First-principles data

| Crystal | Space group | Theory | Stiffness matrix element C44 [GPa] |
|---|---|---|---|
| Ta2NbC3 (tantalum niobium carbide) | P-62c | PET-OMat-S (machine-learned potential) | 121.7 |